Q: What does r2SCAN give for VW₄Pb (I4/mmm) (remark: the magnetic order is undecided)?
A: The total magnetic moment per atom is 0.0 μB/atom.

Q: What does r2SCAN+rVV10 give for Ba4AlSe5 (P-1)?
A: The total magnetic moment per atom is 0.0 μB/atom.

Task: estimate the r2SCAN result for BaCuH (P63/mmc).
Answer: total magnetic moment per atom 0.0 μB/atom

Q: What does r2SCAN give for InHf3N5 (Cmcm)?
A: The total magnetic moment per atom is 0.0 μB/atom.

Task: estimate the r2SCAN+U result for Ba₂Sr₂Ni₈V₇MoO₃₂ (P1).
Answer: total magnetic moment per atom 0.0 μB/atom

Q: What does r2SCAN give for LiMn₃Sb₂ (P4/nmm)?
A: The total magnetic moment per atom is 0.7 μB/atom.

Task: estimate the r2SCAN result for Nd₄CuAl₃O₁₂ (P1̄) (remark: 4f moments left out).
Answer: total magnetic moment per atom 0.0 μB/atom

Task: estimate the PBE0 result for Sr₂₃HgZr₄O₃₂ (Amm2).
Answer: total magnetic moment per atom 0.0 μB/atom

Q: What does r2SCAN give for NaGdCd₁₀O₈S₄ (P1) (remark: the magnetic order is undecided)?
A: The total magnetic moment per atom is 0.3 μB/atom.

Q: What does PBEsol give for ZnRe₃N₆ (P6₃/mcm)?
A: The total magnetic moment per atom is 0.0 μB/atom.

Task: estimate the r2SCAN+rVV10 result for Mg₂₂SnTe₂₄ (Amm2).
Answer: total magnetic moment per atom 0.0 μB/atom

Task: estimate the r2SCAN result for Gd₈IrTa₇O₃₂ (C2) (remark: the magnetic order is undecided).
Answer: total magnetic moment per atom 0.5 μB/atom

Q: What does r2SCAN give for Y13Hf16N30 (P-3m1)?
A: The total magnetic moment per atom is 0.0 μB/atom.

Q: What does r2SCAN+rVV10 give for Rb₂AgSbTe₄ (Fddd)?
A: The total magnetic moment per atom is 0.0 μB/atom.

Q: What does HSE06 give for LuZnGaO₄ (P2₁/c)?
A: The total magnetic moment per atom is 0.0 μB/atom.

Q: What does r2SCAN give for CoNi12Ga3 (Im-3m)?
A: The total magnetic moment per atom is 0.5 μB/atom.

Task: estimate the r2SCAN result for LuZr2TaPbC3 (R-3m).
Answer: total magnetic moment per atom 0.0 μB/atom

Q: What does r2SCAN give for Y₂RuIr (P4/mmm)?
A: The total magnetic moment per atom is 0.0 μB/atom.

Task: estimate the r2SCAN+rVV10 result for W₂As₃TeSe₃ (P312).
Answer: total magnetic moment per atom 0.0 μB/atom

Q: What does r2SCAN give for Mg₃Ga₆Al₄Sn₃P₁₆ (P4̄3n)?
A: The total magnetic moment per atom is 0.0 μB/atom.

Task: estimate the r2SCAN result for Y₄Pt₂N (Fd3̄m).
Answer: total magnetic moment per atom 0.0 μB/atom

Task: estimate the r2SCAN result for SrZnGe (P63/mmc).
Answer: total magnetic moment per atom 0.0 μB/atom

Q: What does r2SCAN+U+rVV10 give for YCu₂O₄ (C2/c)?
A: The total magnetic moment per atom is 0.0 μB/atom.

Q: What does r2SCAN give for Ni2AlB2 (Cmmm)?
A: The total magnetic moment per atom is 0.0 μB/atom.